the Langmuir–Hinshelwood reaction AlI₃* + Ti(N(CH₃)₂)2Cl₂* → AlClI₃* + Ti(N(CH₃)₂)2Cl* on the Al-terminated (110) facet of γ-phase TiAl was studied in harmonic transition-state theory on rev-vdW-DF2 (remark: this method missed its lab check on barriers; a bond is so stretched that an adsorbate may be little more than its pieces; only an estimate, as no saddle converged; a reactant or product has no intact minimum), where its log10 kb (s⁻¹ per site, unit coverages) at 300 °C equals 1.0.
Within harmonic transition-state theory on r2SCAN+rVV10//rev-vdW-DF2, the reaction Mo((CH3)3CN)* + O* → Mo(CH3C(CH2)(CH3)N)* + OH* on Mo(110) (remark: the same calculation in rev-vdW-DF2 missed its lab check on barriers; the barrier may be far too high, as the path may not begin at the reactant's lowest pose) is found to have a log10 kb (s⁻¹ per site, unit coverages) at 300 °C of 5.2.
Within harmonic transition-state theory on rev-vdW-DF2, the reaction Ta(CH3)2Cl* → Ta(CH3)2* + Cl* on Si-terminated TaSi2(10-12) (remark: this method missed its lab check on barriers) is found to have a log10 kb (s⁻¹ per site, unit coverages) at 300 °C of 9.2.
Within harmonic transition-state theory on optB88-vdW//rev-vdW-DF2, the reaction Ir(MeCp)(chd)* + O* → Ir(cyclo[CH2CHCHCHCHCH])(MeCp)* + OH* on Ir(211) (chd: 1,3-cyclohexadiene) (remark: the same calculation in rev-vdW-DF2 missed its lab check on barriers; a pose with a barely broken bond is lower; a much lower path may exist) is found to have a log10 kb (s⁻¹ per site, unit coverages) at 300 °C of -11.7.
Within harmonic transition-state theory on rev-vdW-DF2, the reaction Al(CH3CH(CH2)CH3)2(CH3O)* → Al(CH3CH(CH2)CH3)2* + CH3O* on Al-terminated Al3Ta(110) (remark: this method missed its lab check on barriers) is found to have a log10 kb (s⁻¹ per site, unit coverages) at 300 °C of 9.8 and a base-10 logarithm of the reactive sticking coefficient at 300 °C of 0.0.
Within harmonic transition-state theory on rev-vdW-DF2, the reaction Mo((CH3)3CN)(NH3)* → Mo((CH3)3CNH)(NH2)* on Mo/N-terminated β-Mo2N(001) (remark: this method missed its lab check on barriers; the program warned about an electronic state) is found to have a decadic logarithm of the backward rate coefficient in s⁻¹ at 300 °C of -4.6.
CH₃CH(CH₃)C(CH₃)CH₃* dissociation to CH₃C(CH₃)C(CH₃)CH₃* + H* at the (101̄1) surface of ruthenium was studied in harmonic transition-state theory on RPBE//rev-vdW-DF2, where its log10 kb (s⁻¹ per site, unit coverages) at 300 °C equals 7.9.
dissociation of adsorbed Si₂H₆ into 2 adsorbed SiH₃ on the Si-terminated CoSi₂(111) surface was studied in harmonic transition-state theory on RPBE//rev-vdW-DF2, where its log10 kb (s⁻¹ per site, unit coverages) at 300 °C equals -6.4 and its base-10 logarithm of the reactive sticking coefficient at 300 °C equals -14.1.
Within harmonic transition-state theory on r2SCAN+rVV10//rev-vdW-DF2, the reaction AlCpI2* → AlCpI* + I* on Al/Co-terminated CoAl(110) (remark: the same calculation in rev-vdW-DF2 missed its lab check on barriers; close to its periodic image, so may depend on the cell's size; the barrier may be far too high, as the path may not begin at the reactant's lowest pose; no saddle was found on the path; the slab's lower magnetic state isn't used) is found to have a log10 kb (s⁻¹ per site, unit coverages) at 300 °C of 8.0 and a base-10 logarithm of the reactive sticking coefficient at 300 °C of 0.0.
Within harmonic transition-state theory on rev-vdW-DF2, the surface reaction H₂(ad) → 2 H(ad) on Rh(111) with coadsorbed CH₂CHCH₂ (2.0 nm⁻²) (1.01 nm² surface supercell) (remark: this method missed its lab check on clean surfaces' barriers) is found to have a log10 kb (s⁻¹ per site, unit coverages) at 300 °C of 8.2 and a log10 of the reactive uptake coefficient at 300 °C, excluding site blocking by the layer of 0.0.
Within harmonic transition-state theory on RPBE//rev-vdW-DF2, SiH₂Br* dissociation to SiHBr* + H* at the (110) surface of tungsten is found to have a log10 kb (s⁻¹ per site, unit coverages) at 300 °C of 8.7.
dissociation of adsorbed HCO into adsorbed CH and an adsorbed O atom on Si-terminated PtSi(011) (axes b < a < c) was studied in harmonic transition-state theory on r2SCAN+rVV10//rev-vdW-DF2 (remark: the same calculation in rev-vdW-DF2 missed its lab check on barriers; the surface itself rearranges), where its log10 kb (s⁻¹ per site, unit coverages) at 300 °C equals 2.4.